[MS-B86bl] PdSnSe₄, atomically thin sheet: CBM depth below vacuum = 4.87 eV
[LDA] Pt₃PdSe₈, atomically thin sheet: CBM depth below vacuum = 4.96 eV
[HSE06] (010) monoclinic BaSrCrO₄ surface [P2₁/m, No. 11], 8.7 Å thin film: CBM depth below vacuum = 1.95 eV
[r2SCAN] (100) monoclinic LaAuO₃ surface [P2₁/m, No. 11], 15.3 Å thin film: CBM depth below vacuum = 2.39 eV
[LDA] (112̄0) rhombohedral CsScS₂ surface [R3m, No. 160], 13.4 Å thin film: CBM depth below vacuum = 2.28 eV
[PBEsol] (010) monoclinic Al₃BNP₃ surface [Cm, No. 8], 3.5 Å thin film: CBM depth below vacuum = 3.64 eV
[PBEsol] (112̄0) trigonal RbKCd₂As₂ surface [P3̄m1, No. 164], 6.8 Å thin film: CBM depth below vacuum = 3.51 eV
[r2SCAN+D4] trigonal GaTeSiAs [P3m1, No. 156], atomically thin sheet, 4 monolayers (remark: doubtful): CBM depth below vacuum = 5.22 eV
[r2SCAN+D3(BJ)] corundum-type V2O3 [R-3c], (10-11) surface, 6.0 Å film: CBM depth below vacuum = 4.11 eV
[mBEEF] MgZn4Se4Te [Cm], (010) surface, 8.2 Å film: CBM depth below vacuum = 3.57 eV
[PBE0@PBE] (100) tetragonal BaSrZr₂O₆ surface [I4̄2m, No. 121], 5.8 Å thin film: CBM depth below vacuum = 0.83 eV
[HSE06+D3(BJ)] orthorhombic In₂S₃ (indium sulphide) [Pbam, No. 55], atomically thin sheet, 2 monolayers: CBM depth below vacuum = 4.38 eV
[PBEsol+D3(BJ)] monoclinic InGa₅Te₄S₂ [Cm, No. 8], atomically thin sheet, 2 monolayers (remark: doubtful): CBM depth below vacuum = 3.90 eV
[HSE06] K2PtSb2 [Cmcm], (100) surface, 6.9 Å film: CBM depth below vacuum = 1.58 eV
[HISS] monoclinic ScNbO₄ (scandium niobate) [C2/c, No. 15], (010) face, 5.2 Å thin film (remark: doubtful: the cells may differ in a second way, such as a distortion that only some of them made, so their differences needn't come from the stated change): CBM depth below vacuum = 2.21 eV
[HSE12s] In2Al2AsSb3 [P1], (010) surface, 4.4 Å film: CBM depth below vacuum = 3.54 eV
[rVV10] monoclinic CuC₄N₂H₄Cl₂ [C2/m, No. 12], atomically thin sheet, 3 monolayers: CBM depth below vacuum = 5.27 eV
[HSE06] (112̄0) trigonal RbKAg₂Te₂ surface [P3̄m1, No. 164], 7.1 Å thin film: CBM depth below vacuum = 2.69 eV
[r2SCAN+rVV10] (101̄1) rhombohedral MgMn₂F₆ surface [R3̄, No. 148], 9.2 Å thin film: CBM depth below vacuum = 2.89 eV
[HSE06] La3Ta2N6 [I4/mmm], (101) surface, 7.9 Å film: CBM depth below vacuum = 2.11 eV
[MGGAC] (112̄0) trigonal Cd₃STe₂ surface [P3m1, No. 156], 11.1 Å thin film: CBM depth below vacuum = 3.83 eV
[HSE06+D3] Pt2S3Se [P2/m], sheet, 1 layer: CBM depth below vacuum = 4.28 eV
[LDA] HfO2 [Pmn21], (010) surface, 10.2 Å film: CBM depth below vacuum = 4.34 eV; vs measured: HfO2 (phase not stated): electron affinity 2.5 eV
[MS2] (0001) rhombohedral Na₂Li₂PbSb₂ surface [R3̄m, No. 166], 8.4 Å thin film: CBM depth below vacuum = 1.84 eV
[TPSS] (010) orthorhombic Cd₂HgS₂Te surface [Imm2, No. 44], 12.9 Å thin film: CBM depth below vacuum = 4.30 eV
[HSE06] K₂NaGaAs₂, (010)-oriented slab, ~7 Å thick, outermost K replaced by Cs: CBM depth below vacuum = 0.81 eV
[r2SCAN+D3(BJ)] orthorhombic copper germanate [Pmma, No. 51], atomically thin sheet, 2 monolayers (remark: not the ground state): CBM depth below vacuum = 5.90 eV
[HSE03] (110) monoclinic Ni₂Ge₃O₈ surface [C2/m, No. 12], 14.6 Å thin film: CBM depth below vacuum = 4.22 eV
[PBEsol] (112̄0) rhombohedral MgTiN₂ surface [R3̄m, No. 166], 13.5 Å thin film: CBM depth below vacuum = 3.49 eV
[HSE06] InNbO4 [P2/c], (001) surface, 5.1 Å film: CBM depth below vacuum = 3.78 eV
[HSE06] Sr₂Zn₃O₅, (010)-oriented slab, ~8 Å thick, indexed on the ordered crystal's axes: CBM depth below vacuum = 2.26 eV
[r2SCAN] LaTiAlGe2 [I-4m2], (100) surface, 4.1 Å film: CBM depth below vacuum = 4.18 eV